Simulation summary

Ru(0001), with a quarter layer of O in hcp hollows (2×2), band of the bend of CH bonded to two C and Pt (mixed with the C-C stretch of CH bonded to two C and Pt; the highest in wavenumber of 7 such; one mode per cell) at the reacting site after the step Pt(MeCp)Me3 → Pt(MeCp)Me2* + Me*, 1.0 nm² cell / r²SCAN+rVV10 (remark: the product may have lower forms) / weight of the assigned motion in the band 49 %
Σ3 (111)[1-10] symmetric tilt CSL boundary in CsCl-type NiAl with Ni substituted by Zn, solute on the Ni site 2.6 Å away from the interface plane, boundary area of 0.57 nm² per solute atom / r2SCAN (remark: not checked against measurements) / segregation energy from substitutional solution in the NiAl bulk (negative when the solute is bound) -0.16 eV
m-hafnium dioxide, yttrium–tantalum complex (Y_{Hf}–Ta_{Hf}), most favourable atomic arrangement for each defect charge / DD-r²SCAN (remark: not checked against measurements) / algebraically smallest eigenvalue of P_ij, the elastic dipole tensor, in the 0 charge state (positive if the crystal expands) 1.9 eV / median of the three elastic dipole tensor eigenvalues for the defect with charge 0 (positive when the crystal tends to expand) 3.9 eV / largest eigenvalue of the defect force-dipole tensor at charge 0 (positive when the defect expands the lattice) 7.6 eV
Si4O5N2 on (001) silicon, Si atom (bonded to 1 F at 1.62 Å and 3 Si at 2.34 to 2.46 Å; bonded to the added F; 1.2 Å into the Si from the interface) at an O vacancy with added 2 F (charge 0; 1.5 Å into the amorphous Si4O5N2 from the interface) in a stack / PBEsol ΔSCF on HSE06 geometries (remark: atoms' shifts narrowly missed their lab check; one small model of the interface; the frozen core made Si's shifts 12% too large in test molecules) / Si 2p binding energy shift with respect to the same atom without the defect 0.13 eV / Si 2p binding-energy shift excluding final-state screening, vs. the same atom with no defect 0.11 eV / final-state relaxation contribution to the Si 2p BE shift vs. the same atom with no defect 0.02 eV
iridium monosilicide (Pnma, no. 62), V_Ir–Br complex / PBEsol on rescaled r²SCAN geometries (remark: not checked against measurements; the lowest interstitial has a host atom off its site, which may take a high barrier to reach; the small cell strains the interstitial, raising its energy) / log10 of the vacancy concentration per host atom required to trap 50% of the Br at 100 °C -47.0 / log10 of the vacancy concentration per host atom required to trap 50% of the Br at 400 °C -25.9 / log10 of the vacancy concentration per host atom required to trap 50% of the Br at 800 °C -16.1
(Ca, Ge)-codoped GaN in the rocksalt structure (25% and 25% of cation sites, respectively), zero stress, one Ga24Ca12Ge12N48 special quasirandom structure (SQS) / r²SCAN+rVV10 (remark: this method missed its lab check) / energy above the wurtzite phase 433.2 meV per formula unit
Q³ α-cristobalite SiO2(101) surface (4.9 SiOH nm⁻²), band of the bend of OH bonded to Hf (one mode per cell) at the reacting site before the step Hf-O-H* + SiMe3(NMe2) → Hf-O-SiMe3* + HNMe2 (earlier: HfCl4 binds at O-H and loses Cl as HCl, then H2O replaces the grafted group's Cl with OH, releasing HCl (three times)), in-plane cell area of 1.6 nm² / rev-vdW-DF2 (remark: not checked against measurements; less sure, as it couples to atoms that were held) / IR band intensity per simulation cell (electric field along the surface normal) 10 km/mol
tantalum(V) nitride (Cmcm, no. 63), cerium dopant on a tantalum site (Ce_{Ta}), 4c site, 6-fold coordinated by nitrogen, average site–N distance 2.08 Å / DD-RSH-CAM (remark: this charge state isn't settled) / d_min(Ce–N), q = +3 2.25 Å / Ce off-site displacement, q = +3 0.27 Å / d_min(Ce–N), q = -1 2.16 Å / Ce off-site displacement, q = -1 0.06 Å
β-Si3N4(0001) with 6.0 NH2 and 6.0 NH per nm², band of the symmetric N-H stretch of weakly hydrogen-bonded NH2 bonded to Si (one mode per cell) at the reacting site after the step N-H* + Hf(NMe2)4 → N-Hf(NMe2)3* + HNMe2, 1.5 nm² cell / rev-vdW-DF2 (remark: such values missed their lab check in r2SCAN+rVV10; the product may have lower forms) / harmonic frequency 3397 cm-1
gallium(III) nitride, oxygen–manganese complex (O_{N}–Mn_{Ga}), charge 0, spin 5/2, about Cs symmetry, nucleus: Mn with 3 N at 2.05 Å and 1 O at 2.16 Å, part of the defect and with the most spin / DD-PBE0 on HSE06 geometries (remark: not checked against measurements) / ⁵⁵Mn quadrupole coupling constant C_Q 54.5 MHz
third transition state of the Si-O cleavage reaction in the aqueous etching of SiO2 by H3PO4 (modeled with the Si(OH)2F-OSi(OH)3 cluster), 6 further explicit waters, etchant at 1 mol/L, associative path; at this point: Si-O breaks / ωB97M-V/SMD//B3LYP-D4 / Si(central)–O(leaving) Wiberg index 0.22 / q_IAO(central Si) 1.95 e / intrinsic atomic orbital (IAO) charge of the departing oxygen -0.88 e
Ge-Ge bond oxidation by aqueous H2O2 in wet etching of germanium (modeled as a GeH2(GeH3)-GeH3 cluster), oxidation in a single concerted step, etchant 1 M, no additional explicit water / PBE0-D3(BJ)/SMD//B3LYP-D4 (remark: this method missed its lab check; a closed shell was kept, though an open one is lower; B3LYP-D4 and ωB97M-V disagree, so the saddle may be misplaced; ωB97M-V's barriers for Ge and SiGe are far above those from measured etch rates) / largest free energy barrier at 25 °C measured from the reactants or any preceding minimum 158.0 kJ mol⁻¹ / log10 of the per-bond transition state theory rate in s⁻¹ at 25 °C in 1 M etchant -14.9
ferroelectric Pca2_1 Hf0.5Zr0.5O2(001) film sandwiched between Ti-terminated TiN(111) electrodes under short-circuit conditions, 8 cation planes thick, ordered alloy, rock-salt TiN strained to fit the film, abrupt single-domain model, polarization counted from cubic fluorite, with Hf in place of all the outermost cations at its top interface / spin-polarized r²SCAN+rVV10 on geometries relaxed without spin (remark: not checked against measurements) / energy per unit area for upward polarization relative to downward 0.14 J/m2
antipolar Pbca phase of HfO2 with 12.5% Ti substitution on the cation sublattice, coherent with the (001) plane of the polar phase at -2% biaxial strain, in its own most stable orientation, one SQS supercell (Hf28Ti4O64) / r²SCAN+rVV10 / mean q_B(Ti) 2.36 e / mean q_B(Hf) 2.73 e / mean q_B(O) -1.34 e
β-PbF2 (111) surface, ligand transfer F* + SiCl2(CH3)2 → Cl* + SiFCl(CH3)2, which hands Cl to a top Pb atom (originally bonded to 7 F), surface area of 1.35 nm² per cell / r²SCAN+rVV10 / Bader charge on the reacting Pb atom in the transition state 1.61 e / Bader charge on the reacting F atom in the transition state -0.84 e / Bader charge on the reacting Si atom in the transition state 2.96 e / Bader charge on the reacting Cl atom in the transition state -0.78 e
attack of two HF molecules in water that cleaves the Si–N bond of Si(CH3)(NH2)2-NHSiH3 (a molecular model of SiCN), explicit solvation by 3 extra waters, 1 molar etchant in preassociated form, associative channel / LC-ωPBE-D3(BJ)/SMD//B3LYP-D4 (remark: this method missed its lab check) / Gibbs free energy of the fourth intermediate (adduct) relative to the separated reactants at 25 °C -55.7 kJ mol⁻¹ / ΔG (separated reactants → TS5, H transfer, T = 25 °C) -44.2 kJ mol⁻¹ / relative Gibbs energy of intermediate 5 (adduct, 25 °C, separated reactants = 0) -43.4 kJ mol⁻¹ / free energy of the sixth transition state (Si-N bond breaking) relative to the isolated reactants at 25 °C -36.4 kJ mol⁻¹ / product-complex free energy at 25 °C, referenced to the free reactants -103.9 kJ mol⁻¹
wurtzite CdSe (P63mc) with Cl on 6.25% of the Se sites (1.1×10²¹ cm⁻³), periodic array of neutral dopants, at the undoped r2SCAN+rVV10 lattice, no spin-orbit coupling / LAK on r²SCAN geometries (remark: not checked against measurements) / dopant-induced VB edge shift (host-core reference) -0.056 eV / valence-band-edge spectral weight after doping 86 % / Cl character of the VBM 0.3 % / CBM energy of the doped crystal relative to the pristine CBM, after alignment at the host cores -0.169 eV / fraction of spectral weight preserved at the conduction band edge 97 % / Cl contribution to the conduction band minimum 2.4 %
gaseous CF3CH2, name: 2,2,2-trifluoroethyl radical / G0W0@ωB97X-D3(BJ)//ωB97X-D3(BJ) (remark: not checked against measurements) / E_B of occupied level 1 (numbered from the HOMO, degenerate levels grouped) 10.8 eV / E_B of occupied level 2 (numbered from the HOMO, degenerate levels grouped) 14.4 eV / E_B of occupied level 3 (numbered from the HOMO, degenerate levels grouped) 14.8 eV / E_B of occupied level 4 (numbered from the HOMO, degenerate levels grouped) 15.3 eV / E_B of occupied level 5 (numbered from the HOMO, degenerate levels grouped) 15.5 eV / E_B of occupied level 6 (numbered from the HOMO, degenerate levels grouped) 15.8 eV
reaction Co(Me-amd)2* → Co(CH3NC(CH3)NCH2)(Me-amd)* + H* on Co/Si-terminated CoSi(100) precovered with 2.6 Me-amd per nm², 1.56 nm² cell, Me-amd: N,N'-dimethylacetamidinate / rev-vdW-DF2 (remark: this method missed its lab check on clean surfaces' barriers; the surface itself rearranges; the layer rearranges into a higher form than its reference, and a lower one may exist; the clean surface was searched harder than the layer; it binds differently on the clean surface) / coverage-induced shift of the transition-state energy from its clean-surface value, both relative to the gas phase 3.70 eV
bare Cu(111), one impact of a neutral 5 eV Cl atom, incident along the normal, on a line that passes 0.71 Å from Cu at the top and 1.90 Å from Cu at the top, slab at 0 K / r2SCAN (remark: not checked against measurements; one trajectory, not a mean) / energy of the relaxed slab containing the Cl, plus the ejecta at rest, minus that of the untouched slab and the free projectile -3.36 eV
amorphous oxide of Ga and Zn in the atomic ratio 1:1, O atom (bonded to 2 Ga and 1 Zn; 1.95 Å from the defect) at interstitial H (charge -1; as a hydroxyl; nearest metals Zn at 2.5 Å, Ga at 2.6 Å, Ga at 2.6 Å, Zn at 2.7 Å and Zn at 2.9 Å) / r2SCAN (remark: not checked against measurements; a learned potential made the glass; metals trap two of the electrons; without the cell's charged background, about 0.2 eV higher per unit of positive charge; with the core hole its sign may differ) / O 1s XPS binding energy shift (initial-state approximation) referenced to the mean of all O sites in the defect-free film -0.08 eV / defect-induced initial-state shift in the O 1s binding energy of the same atom 0.17 eV
adsorbate-free monoclinic ZrO2(001) surface, ordered monolayer of the sulfonic acid C10H5F17O3S (R-SO3H → RSO3* + H*, R = 1H,1H,2H,2H-perfluorodecyl, H* on a surface anion), grafting density 3.73 molecules/nm², 1 per simulation cell / rev-vdW-DF2 (remark: this kind of calculation missed its lab check; such tilts were far too large) / chain tilt angle from the surface normal 22 °
Ni at the Σ3 (112)[1-10] symmetric tilt grain boundary in fcc Al, interstitial, 1.28 solute atoms per nm² / LAK + Landauer transport (remark: the same calculation in r2SCAN missed its lab check on pure metals' clean boundaries; the solute changed the boundary's structure; may not be converged) / RA_doped − RA_clean 0.089 fΩ m² / RA 0.440 fΩ m² / mean electron reflection probability 37.9 % / G/A (Landauer) 0.8619 ×10¹⁵ S/m²
Ta at the Σ5 (310)[001] symmetric tilt grain boundary in bcc W, 1.26 solute atoms per nm² / PBEsol (remark: the same calculation in r2SCAN missed its lab check) / minimum segregation energy over all sites, relative to the most stable bulk W site (negative if bound) -0.12 eV